{"compound": "CaPt8P2", "space_group": "C2/m", "method": "r2SCAN meta-GGA", "interband ε2 (3 eV)": 12, "interband ε2 (5 eV)": 6.7}
{"compound": "Ga5Al", "space_group": "I4/mcm", "method": "r2SCAN meta-GGA", "interband ε2 (0.5 eV)": 229, "interband ε2 (0.75 eV)": 120, "interband ε2 (1 eV)": 82, "interband ε2 (1.25 eV)": 68, "interband ε2 (1.5 eV)": 51, "interband ε2 (2 eV)": 24}
{"compound": "Ba3Ru2O7", "space_group": "I4/mmm", "method": "r2SCAN meta-GGA", "interband ε2 (3 eV)": 3.8, "interband ε2 (5 eV)": 3.9}
{"compound": "In3Ga4Ge2", "space_group": "P-62m", "method": "r2SCAN meta-GGA", "interband ε2 (0.5 eV)": 141, "interband ε2 (0.75 eV)": 90, "interband ε2 (1 eV)": 112, "interband ε2 (1.25 eV)": 78, "interband ε2 (1.5 eV)": 74, "interband ε2 (2 eV)": 38}
{"compound": "BaSr2SiO", "space_group": "P4/mmm", "method": "r²SCAN+rVV10", "interband ε2 (0.5 eV)": 9.6, "interband ε2 (0.75 eV)": 8.6, "interband ε2 (1 eV)": 8.5, "interband ε2 (1.25 eV)": 8.5, "interband ε2 (1.5 eV)": 9.3, "interband ε2 (2 eV)": 9.6}
{"compound": "BaAgSn2S4", "space_group": "Cmcm", "method": "r²SCAN+rVV10", "interband ε2 (3 eV)": 10, "interband ε2 (5 eV)": 8.8}
{"compound": "Heusler Ni2HfAl", "method": "r2SCAN meta-GGA", "interband ε2 (3 eV)": 14, "interband ε2 (5 eV)": 15}
{"compound": "Mg3Rh2Au", "space_group": "P4/mmm", "method": "r2SCAN meta-GGA", "interband ε2 (3 eV)": 8.8, "interband ε2 (5 eV)": 4.3}
{"compound": "Fe4Co", "space_group": "I4/mmm", "method": "r2SCAN meta-GGA", "interband ε2 (3 eV)": 17, "interband ε2 (5 eV)": 5.7}
{"compound": "CaZrPt", "space_group": "P4/nmm", "method": "r2SCAN meta-GGA", "interband ε2 (0.5 eV)": 37, "interband ε2 (0.75 eV)": 17, "interband ε2 (1 eV)": 11, "interband ε2 (1.25 eV)": 8.0, "interband ε2 (1.5 eV)": 9.1, "interband ε2 (2 eV)": 17}
{"compound": "VMnGa", "space_group": "P6_3/mmc", "method": "r2SCAN meta-GGA", "interband ε2 (3 eV)": 15, "interband ε2 (5 eV)": 8.0}
{"compound": "SrY5Se6", "space_group": "C2/m", "method": "r²SCAN+rVV10", "interband ε2 (3 eV)": 1.1, "interband ε2 (5 eV)": 6.6}
{"compound": "Ca2Au3Zn", "space_group": "Cm", "method": "r2SCAN meta-GGA", "interband ε2 (3 eV)": 6.8, "interband ε2 (5 eV)": 5.5}
{"compound": "Sr2NiBiN", "space_group": "P4/mmm", "method": "r2SCAN meta-GGA", "interband ε2 (0.5 eV)": 3.7, "interband ε2 (0.75 eV)": 3.8, "interband ε2 (1 eV)": 4.1, "interband ε2 (1.25 eV)": 4.2, "interband ε2 (1.5 eV)": 3.0, "interband ε2 (2 eV)": 4.2}
{"compound": "NiPdSn4", "space_group": "P4/mmm", "method": "r2SCAN meta-GGA", "interband ε2 (0.5 eV)": 30, "interband ε2 (0.75 eV)": 18, "interband ε2 (1 eV)": 16, "interband ε2 (1.25 eV)": 19, "interband ε2 (1.5 eV)": 26, "interband ε2 (2 eV)": 31}
{"compound": "CaYPt2Ga4", "space_group": "Amm2", "method": "r2SCAN meta-GGA", "interband ε2 (3 eV)": 11, "interband ε2 (5 eV)": 8.7}
{"compound": "Ti2WIn", "space_group": "P4/mmm", "method": "r2SCAN meta-GGA", "interband ε2 (3 eV)": 19, "interband ε2 (5 eV)": 14}
{"compound": "Mg3Au13", "space_group": "P4mm", "method": "r2SCAN meta-GGA", "interband ε2 (0.5 eV)": 154, "interband ε2 (0.75 eV)": 77, "interband ε2 (1 eV)": 28, "interband ε2 (1.25 eV)": 17, "interband ε2 (1.5 eV)": 9.4, "interband ε2 (2 eV)": 4.9}
{"compound": "niobium tin carbide MAX phase", "method": "r2SCAN meta-GGA", "interband ε2 (0.5 eV)": 36, "interband ε2 (0.75 eV)": 49, "interband ε2 (1 eV)": 38, "interband ε2 (1.25 eV)": 30, "interband ε2 (1.5 eV)": 23, "interband ε2 (2 eV)": 15}
{"compound": "HfTaV2Ge2", "space_group": "P4mm", "method": "r2SCAN meta-GGA", "interband ε2 (3 eV)": 18, "interband ε2 (5 eV)": 9.2}
{"compound": "SrLa2Sn2", "space_group": "P4/mbm", "method": "r2SCAN meta-GGA", "interband ε2 (3 eV)": 12, "interband ε2 (5 eV)": 6.7}
{"compound": "WFe4Al", "space_group": "F-43m", "method": "r2SCAN meta-GGA", "interband ε2 (3 eV)": 20, "interband ε2 (5 eV)": 11}
{"compound": "SrAu5In2", "space_group": "Immm", "method": "r2SCAN meta-GGA", "interband ε2 (3 eV)": 6.0, "interband ε2 (5 eV)": 4.1}
{"compound": "Ba3Au2Ge2", "space_group": "Immm", "method": "r2SCAN meta-GGA", "interband ε2 (0.5 eV)": 38, "interband ε2 (0.75 eV)": 18, "interband ε2 (1 eV)": 16, "interband ε2 (1.25 eV)": 14, "interband ε2 (1.5 eV)": 13, "interband ε2 (2 eV)": 12}
{"compound": "AuGeS", "space_group": "Pmn2_1", "method": "r2SCAN meta-GGA", "interband ε2 (0.5 eV)": 4.8, "interband ε2 (0.75 eV)": 14, "interband ε2 (1 eV)": 19, "interband ε2 (1.25 eV)": 16, "interband ε2 (1.5 eV)": 12, "interband ε2 (2 eV)": 13}
{"compound": "Ba3Au2Al4", "space_group": "C2/m", "method": "r2SCAN meta-GGA", "interband ε2 (0.5 eV)": 62, "interband ε2 (0.75 eV)": 41, "interband ε2 (1 eV)": 30, "interband ε2 (1.25 eV)": 21, "interband ε2 (1.5 eV)": 18, "interband ε2 (2 eV)": 12}
{"compound": "FeNiIr4Ga2", "space_group": "P4/mmm", "method": "r2SCAN meta-GGA", "interband ε2 (3 eV)": 19, "interband ε2 (5 eV)": 8.1}
{"compound": "Ca2Ag5Al5", "space_group": "Amm2", "method": "r2SCAN meta-GGA", "interband ε2 (3 eV)": 13, "interband ε2 (5 eV)": 4.3}
{"compound": "La2AuO2", "space_group": "I4/mmm", "method": "r2SCAN meta-GGA", "interband ε2 (3 eV)": 2.0, "interband ε2 (5 eV)": 6.2}
{"compound": "Ti4AuIn", "space_group": "Cmmm", "method": "r2SCAN meta-GGA", "interband ε2 (3 eV)": 17, "interband ε2 (5 eV)": 7.9}
{"compound": "Sr2NiCuSb2", "space_group": "P-6m2", "method": "r²SCAN+rVV10", "interband ε2 (3 eV)": 6.4, "interband ε2 (5 eV)": 5.6}
{"compound": "La2RhGa2", "space_group": "C2/m", "method": "r2SCAN meta-GGA", "interband ε2 (3 eV)": 12, "interband ε2 (5 eV)": 7.2}